Compound & Case & Functional & Remark & C_Q(¹⁷O) [MHz] \\
\hline
a-InGaZnO$_{4}$ at a low density of 5.53 g/cm³ & O atom (bonded to 2 In, 1 Ga and 1 Zn at 1.84 to 2.45 Å), melt-quench model no. 5, without defects & HSE06 on r2SCAN geometries & such values missed their lab check; a learned potential made the glass & 3.63 \\